DFT results

Task: estimate the a photovoltaic cell's simulation (drift-diffusion, with HSE06's gap and AMSET on r²SCAN's bands) result for CaIn$_2$P$_2$ (P6$_3$/mmc, hexagonal) (light: sun, lifetime: 1, gap: HSE06, bands: semilocal).
Answer: solar-to-electric conversion efficiency 10.2 %, open-circuit photovoltage under sunlight 0.45 V, I$_{sc}$ per watt of incident sunlight 326 mA/W and fill factor under solar illumination 69 %